Within DFT-r2SCAN, Th₂MnSi₂ in #127 is found to have a magnetic moment of 0.00 μB per atom.